First-principles data

4H-carborundum, aluminum substitutional on silicon paired with a germanium substitutional on silicon, 4H polytype, charge 0, spin 1/2, on the hexagonal site of Si and the hexagonal site of Si, about C1 symmetry, nucleus: C with 4 Si at 1.89 to 1.90 Å, 3.0 Å from the atom with the most spin by r2SCAN on HSE06 geometries (remark: probably depends on the cell's size; in a test radical the isotropic part was over 25% off the all-electron value) -> A_iso(¹³C) 10.4 MHz, b(¹³C) (where A∥ = a + 2b) 7.35 MHz